Calculated properties

## non-crystalline In–Ga–Zn oxide with [In]:[Ga]:[Zn] = 2:1:3, O atom (bonded to 3 In and 1 Zn; 3.66 Å from the defect) at an O vacancy holding one H (charge -1; as H on metal; the missing O was bonded to 2 In, 1 Ga and 1 Zn; nearest metals In at 1.8 Å, In at 2.2 Å, Ga at 2.4 Å, Zn at 2.8 Å and Zn at 3.4 Å)
r2SCAN results
remark: such values missed their lab check; a learned potential made the glass; it may ionize in a larger cell; metals trap two of the electrons, and in HSE06 such forms are almost never as stable as charge +1; includes a lasting rearrangement of the glass
nuclear quadrupole coupling constant C_Q of ¹⁷O: 2.56 MHz
quadrupole asymmetry parameter η: 0.73

## amorphous indium-zinc oxide (5:1 In:Zn), O atom (neighbours In at 2.09 Å (which has 5 O), In at 2.10 Å (6 O), In at 2.13 Å (5 O)), pristine structure from quench run 6, 1 eV line broadening, absolute energy scale set by the measured peak of ZnO
r²SCAN with half a core hole results
remark: not checked against measurements; a learned potential made the glass
O K-edge absorption cross section at the 1st of 3 peaks: 1.03 Mb
maximum cross-section σ_max of O K-edge absorption peak 2 of 3: 0.74 Mb
σ_abs at the 3rd of 3 O K-edge peaks: 0.85 Mb

## amorphous InGaZnO4 with 6.9 OH groups/nm², C atom (in C6H16HfN2; bonded to 2 H, N and C; one of 2 alike) of the adsorbed product of the step O-H* + O-Hf(NEtMe)3* → (O)2Hf(NEtMe)2* + HNEtMe (earlier: Hf(NEtMe)4 binds at O-H and loses NEtMe as HNEtMe), at a coverage of 0.86/nm²
r²SCAN+rVV10 results
remark: one small patch, and a learned potential made the glass; the surface is metastable, as it has a lower form; the product may have lower forms
shortest C–H bond: 1.09 Å
longest C–H bond length: 1.10 Å
internuclear distance of the carbon-nitrogen bond: 1.48 Å
d(C–C): 1.52 Å
z coordinate relative to the highest non-hydrogen atom of the slab without adsorbate: 0.2 Å

## interstitial O near the interface of amorphous ZrO2 on amorphous Al2O3, 4.4 Å into the amorphous ZrO2 from interface 2, bonded to 2 O + 1 Zr at charge +2, bonded to 3 Zr at charge -2
HSE06 results
remark: one site in one model
net spin polarization N↑ − N↓ in charge state +2: 0.00 μB
nearest-neighbour distance of the O atom (O–O), q = +2: 1.407 Å
IAO charge of the O atom, charge state +2: 0.00 e

## H-occupied O vacancy in amorphous In-Ta oxide with In:Ta = 5:1
HISS results
remark: a learned potential made the glass; not checked against measurements; leaves out levels buried in the valence band
σ_sites of the occupied KS defect level, charge -1: 0.25 eV

## amorphous silicon oxycarbide with 9% C and no H (modelled as Si42C10O64), reaction Si-O + CH3OH → Si-OCH3 + H-O of one molecule with one Si-O bond, at one 1.68 Å bond picked for a low product, with the attacked Si bonded to 3 O and 1 C, and the leaving O to 2 Si at an angle of 125° to the bond, at the transition state
r²SCAN+rVV10 results
remark: the glass is a bond-switching model
imaginary-mode wavenumber with the rest of the host held rigid: 217 cm^-1
Si(attacked)–O(leaving) distance: 2.18 Å
interatomic distance from the attacked Si center to the O of the reacting molecule: 1.82 Å
distance between the attacking molecule's oxygen and the transferring hydrogen: 1.07 Å
distance between the leaving-group oxygen and the transferring hydrogen: 1.39 Å

## dissociation of adsorbed SiH3N(CH3)2 into SiH2N(CH3)2* and H* on Ni-terminated δ-Ni2Si(100) (lattice parameters b < a < c) bearing 13.4 Si atoms per nm², 1.05 nm² surface supercell
harmonic transition-state theory on RPBE//rev-vdW-DF2 results
remark: the surface itself rearranges; may be too fast, as any rise to the separated fragments isn't counted
log10 of the reactive sticking coefficient at 300 °C: -11.5

## capacitor at V = 0 (film: wurtzite Al0.86B0.14N (0001), both electrodes: TiN (111) with N termination), 8 cation planes across the film, ordered cation sublattice with zigzag chains of the minority species, film's in-plane lattice imposed on NaCl-type TiN, no domain walls
r²SCAN+rVV10 results
remark: not checked against measurements; an electrode reconstructed; an interface reacted
out-of-plane electric field in the film (negative when opposite to the polarization): -0.2 MV/cm

## monoclinic ZrO2 in P21/c, Sc on Zr's site next to Y on Zr's site, charge -1, spin 1/2, about C1 symmetry, nucleus: Zr with 7 O at 2.06 to 2.29 Å, 4.88 Å from the atom with the most spin
PBEsol on HSE06 geometries results
remark: this charge is never the stable one; the isotropic part is numerically unsure by about 3 MHz; the isotropic part lacks core polarization
⁹¹Zr isotropic hyperfine coupling constant: -0.66 MHz

## theta-alumina, substitutional N impurity at the O site complexed with an Al vacancy defect (N_O–Vac_Al), charge -2, spin 1, on the Al site with 4 O at a mean 1.77 Å and the O site with 3 Al at a mean 1.83 Å, about Cs symmetry, nucleus: Al with 6 O at 1.84 to 1.96 Å, part of the defect, 3.53 Å from the atom with the most spin
r²SCAN on HSE06 geometries results
remark: the isotropic part lacks core polarization
isotropic component of the aluminum-27 hyperfine interaction: -0.17 MHz
²⁷Al anisotropic hyperfine constant b (A∥ = a + 2b): 0.45 MHz

## interstitial F at the coincidence interface of Si-terminated NiSi2(111) with O-terminated α-quartz SiO2(0001), 1 solute per 0.88 nm², 7:4 surface unit cell match, twist angle 19.1°, SiO2 strain 2.4% and 2.4%
r2SCAN results
remark: not checked against measurements; an idealized interface, with no sites tried inside the SiO2; the partner has distorted
lowest segregation energy relative to an interstitial site in bulk NiSi2 (negative = favored): -4.17 eV

## O vacancy with added Cl near the amorphous HfO2/amorphous InGaZnO4 interface, depth in a-HfO2 = 5.7 Å, relative to interface 1
HSE06 results
remark: one site in one model; a lower structure may be missing; the passivant doesn't stay bonded at the defect; includes a wider rearrangement of the stack; its depth differs with its charge; not checked against measurements
defect passivation energy, Cl2 molecule reference, mid-gap Fermi level of amorphous InGaZnO4 (negative = energy released): -0.05 eV
energy of reaction for passivation from HCl with 1/2 H2 given off, Fermi energy at midgap of amorphous InGaZnO4 (negative = exothermic): 0.93 eV

## pristine Al(111) after an uptake of 7.3 F atoms nm⁻², recoil ejection of AlF from the surface, outward-normal kick to the whole AlF group incl. shared ligands, 7 Al-Al and 1 F-Al bonds to the surface, Al 4.69 Å below the highest atom, 0.83 nm² cell, 0 K, single trajectory at 5.364 eV recoil
r²SCAN molecular dynamics results
potential energy gain after 12.7 fs: 0.66 eV
potential energy gain after 23.1 fs: 1.37 eV
potential energy gain after 37.01 fs: 2.11 eV
potential energy gain after 53.89 fs: 2.80 eV
potential energy gain after 74.13 fs: 3.37 eV
potential energy gain after 97.78 fs: 3.77 eV

## ordered Hf0.5Zr0.5O2 in P-1, substitutional Pt impurity at the Zr site (Pt_Zr), ordered alloy
r²SCAN with HSE06 band edges results
remark: spin-orbit coupling matters here, and is left out; less sure for a partly filled d or f shell; an unsure finite-size correction; the host's gap may be too narrow
(4-/2-) CTL above the VBM: 4.51 eV
(4-/2-) CTL below the CBM: 0.87 eV

## metal-ferroelectric-metal stack of (111)-oriented Pca2_1 HfO2 and Pd(111) electrodes at zero bias, thickness 6 cation planes, fcc-Pd strained in plane to the ferroelectric, atomically sharp interfaces, monodomain, polarization with respect to the cubic fluorite phase
r²SCAN+rVV10 results
remark: not checked against measurements
out-of-plane electric field in the film (negative when opposite to the polarization): -1.2 MV/cm

## aqueous Si(SiH3)3–Cl + H3O⁺ acid hydrolysis reaction (Si–Cl cleavage, cluster model of Si following a halogen etch), etchant at 1 mol/L, no additional explicit waters, direct adduct-free path
ωB97M-V/C-PCM//B3LYP-D4 results
remark: this method missed its lab check; the change with temperature is unreliable; with so few waters the barrier may be far off
common logarithm of the transition-state theory (TST) rate per bond per second in 1 molar etchant at 80 °C: -13.3
common logarithm of the transition-state theory (TST) rate per bond per second in 1 molar etchant at 160 °C: -9.5

## the reaction C2H2* → CHC* + H* on Ir(100)
rev-vdW-DF2 results
C-H bond length in the transition state (breaking bond): 1.47 Å
magnitude of the imaginary frequency at the transition state in the rigid-slab approximation: 826 cm^-1
net adsorbate charge at the transition state from Bader analysis: -0.38 e
ΔZPE‡ (forward): -0.15 eV

## ordered AlSb0.75As0.25 in P-43m, substitutional K impurity at the Al site (K_Al), ordered alloy
r²SCAN+rVV10 with HSE06 band edges results
remark: not converged with the cell's size; spin-orbit coupling matters here, and is left out
(0/+) CTL above the VBM: 0.26 eV
(0/+) CTL below the CBM: 1.16 eV

## unsupported (010) thin film of β-phase (C2/m) Ga2O3 with a thickness of 12 cation layers, pristine surface, indexed using lattice parameters 12.2, 3.0 and 5.8 Å
r²SCAN+rVV10 results
remark: not checked against measurements
surface energy σ (mean of both faces): 1.8 J m⁻²
energy relative to bulk β (C2/m): 320.1 meV per cation
magnitude of the vacuum potential step across the slab: 0.00 eV

## interstitial In near the interface of amorphous HfO2 on amorphous InGaZn4O7, 6.0 Å into the amorphous HfO2 from interface 1, bonded to 6 O at charge +3, bonded to 1 Hf + 3 O at charge +1
HISS results
remark: one site in one model; not converged with the cell's size; the same calculation in HSE06 missed its lab check
defect effective U parameter centered on charge state +2: -0.62 eV

## reactant complex of the gas-phase oxidative addition NbHCp2 + N2H4 → NbH(NH2)2Cp2, 2S+1 = 3
PW6B95-D3(BJ)//ωB97X-D3(BJ) results
remark: not checked against measurements
relative enthalpy ΔH at 298 K (isolated reactants taken as zero): -20.3 kJ/mol

## AlCl3 on Al/Ir-terminated IrAl(110) with 9.8 preadsorbed F atoms/nm², 1.02 nm² surface supercell
rev-vdW-DF2 results
remark: the surface itself rearranges; the layer rearranges into a lower form than its reference; an adsorbed state may be short-lived; it may split as it lands; the layer has a lower arrangement that the search missed; the search may have missed a lower arrangement of the layer; may include a further rebuilding of the surface
net Bader charge of the adsorbate: 0.42 e
work function shift upon adsorption: -0.05 eV
highest harmonic wavenumber of the adsorbate: 564 cm^-1

## Si–N bond cleavage in the silicon oxynitride cluster model Si(OSiH3)2(NH2)-NHSiH3 by H3PO4 together with H3O⁺ in aqueous solution, reactants plus 3 explicit H2O, preformed etchant complex conc. 1 M, associative mechanism
PBE0-D3(BJ)/SMD//B3LYP-D4 results
remark: this method missed its lab check; the change with temperature is unreliable; probably overstates the barrier, as another protonated group would leave first; ωB97M-V's Si-N barriers are far below those from measured etch rates
lg(k/s⁻¹) per bond from Eyring theory at 80 °C and c(preassociated etchant) = 1 mol/L: 9.7
lg(k/s⁻¹) per bond from Eyring theory at 160 °C and c(preassociated etchant) = 1 mol/L: 9.7

## HCOOH* → CHOH* + O* on Rh(211) precovered with 9.4 CO/nm², 1.07 nm² surface supercell
optB88-vdW//rev-vdW-DF2 results
remark: the same calculation in rev-vdW-DF2 missed its lab check on clean surfaces' barriers; the barrier may be too high, as the path starts above the reactants' lowest state
E_TS − E_IS, with the adsorbed reactant as initial state: 2.16 eV
reverse activation energy relative to the separately adsorbed products: 1.01 eV
energy of the activated complex relative to the reactant in the gas phase: 1.37 eV
coverage-induced shift of the transition-state energy from its clean-surface value, both relative to the gas phase: 1.50 eV

## surfaceward diffusion of H at C49-TiSi2(021) (Si termination), axes a < c < b, the most weakly bound atom of an adsorbed layer of 9.8 H atoms/nm² (8 per cell), with the others left on the surface, from its most stable site 2.37 to 4.73 Å deep to that up to 2.37 Å deep
r²SCAN+rVV10 on rescaled rev-vdW-DF2 geometries results
remark: not checked against measurements; the real surface would probably be partly covered by its own adatoms; metastable, as a structure with another adatom moved lies lower; a lower minimum on the inner side makes the barrier from there higher; the saddle leads to a state with another adatom moved
ZPE-uncorrected overall barrier: 0.01 eV

## amorphous Ga-Zn oxide (Ga:Zn = 1:2), 13 O atoms (those within 4 Å of the defect) at an O vacancy holding one H (charge -1; as H on metal; the missing O was bonded to 1 Ga and 2 Zn; nearest metals Zn at 1.4 Å, Ga at 1.6 Å, Zn at 2.3 Å, Zn at 3.2 Å and Zn at 3.3 Å)
r2SCAN results
remark: not checked against measurements; a learned potential made the glass; metals trap two of the electrons, and in HSE06 such forms are almost never as stable as charge +1; without the cell's charged background, about 0.2 eV higher per unit of positive charge
mean initial-state chemical shift in O 1s binding energy with respect to the same sites in the defect-free host: -0.03 eV

## initially bare Au(100), after adsorbing 8.9 Cl per nm², removal of one surface atom as AuCl(g), 1.34 nm² cell
r²SCAN+rVV10 results
remark: not checked against measurements; a rebuilt layer, which a real surface needn't reach; an upper bound
ΔE_rem (minimum over sites found, any ligands supplied by the surface): 2.85 eV

## rhombohedral perovskite lanthanum aluminate, substitutional Hf impurity at the Al site complexed with a substitutional N impurity at the O site (Hf_Al–N_O), charge +2, C1 symmetry, further mode above the host's phonon bands: the highest of 3, largest on an O with 1 Al, 1 Hf and 2 La as neighbours
r2SCAN results
harmonic wavenumber ν̃: 850 cm^-1

## Ru diffusion along the Ir(111)/Ti-terminated TiN(111) coincidence interface, near-coincidence 16:13 cell, rotated through 13.9°, TiN layer under 0.8% and 0.8% in-plane strain
PBEsol results
remark: the same calculation in r2SCAN missed its lab check; an idealized interface; metastable, as the host can rebuild around the defect
energy of substitutional Ru paired with an Ir-site vacancy, relative to the lowest-energy Ru state there: 1.47 eV

## amorphous indium-gallium oxide (1:5 In:Ga), O atom (bonded to 3 Ga; 2.76 Å from the defect) at an O vacancy holding one H (charge +1; as H on metal; the missing O was bonded to 3 Ga; nearest metals Ga at 2.0 Å, Ga at 2.1 Å, Ga at 2.2 Å, In at 3.5 Å and In at 3.7 Å)
HSE06 on r²SCAN geometries results
remark: such values missed their lab check; a learned potential made the glass
nuclear quadrupole coupling constant C_Q of ¹⁷O: 4.84 MHz

## planar-constrained hexagonal h-Zn0.67Mg0.33O doped with Y on 12.5% of cation sites and charge-balanced by 6.25% cation vacancies, σ = 0, single SQS configuration, Zn23Mg16Y6O48
r²SCAN+rVV10 results
remark: not checked against measurements
energy relative to the wurtzite phase: 14.6 meV per formula unit

## N-site dangling bond with two Si back-bonds occupied by S instead of N, near the Si3N4/Si(001) interface, depth in a-Si3N4 = 0.4 Å, relative to interface 1
TASK results
remark: one site in one model; one charge is only metastable; the glass itself may hold the carrier; its depth differs with its charge; the same calculation in HSE06 missed its lab check
defect level (+2/+1) above E_V of silicon: -0.55 eV